Calculations on NdCo2Ge2 (I4/mmm) with r2SCAN yield a plasma energy ħω_p of 3.36 eV, a root-mean-square Fermi velocity of 3.59 ×10⁵ m/s, a resistivity–mean free path product (ρλ) of 16.7 ×10⁻¹⁶ Ω m², a smallest principal plasma frequency of 3.05 eV, a max. plasma freq. of 3.89 eV and an electrical resistivity times electron mean free path (ρ·λ) for transport along the best axis of 13.0 ×10⁻¹⁶ Ω m².

Calculations on the zirconium iridium silicide ZrIr2Si2 (#139) with r2SCAN yield a plasma energy ħω_p of 5.17 eV, a root-mean-square Fermi velocity of 7.12 ×10⁵ m/s, a resistivity–mean free path product (ρλ) of 13.5 ×10⁻¹⁶ Ω m², a smallest principal plasma frequency of 4.51 eV, a max. plasma freq. of 6.28 eV and an electrical resistivity times electron mean free path (ρ·λ) for transport along the best axis of 9.48 ×10⁻¹⁶ Ω m².